Computed values

With r2SCAN+rVV10, we obtain for a shorted capacitor of wurtzite Al0.75Y0.25N (0001) between Hf(0001) electrodes (8 cation planes thick, ordered alloy with zigzag chains of the rarer cation, hcp Hf strained to fit the film, single domain, at the interface that the polarization points away from) (remark: not checked against measurements; the electrode is strained by up to 5.0%; an interface reacted) a density of atomic contacts across the interface between film-side Y and electrode-side Hf of 10.7 per nm², a minimum distance between Y in the film and Hf in the electrode of 3.12 Å and an average Y–Hf contact length (Y in the film, Hf in the electrode) of 3.45 Å.